DFT results

BrCl₂Rb₃ (No. 71)
functional: r2SCAN+rVV10
4p-projected electron count per Rb site in the occupied bands: 6.0
Rb 4p-band center vs. VBM (occupied states): -8.51 eV
4p-projected electron count per Br site in the occupied bands: 5.8
Br 4p-band center vs. VBM (occupied states): -0.27 eV
3p-projected electron count per Cl site in the occupied bands: 5.8
Cl 3p-band center vs. VBM (occupied states): -0.62 eV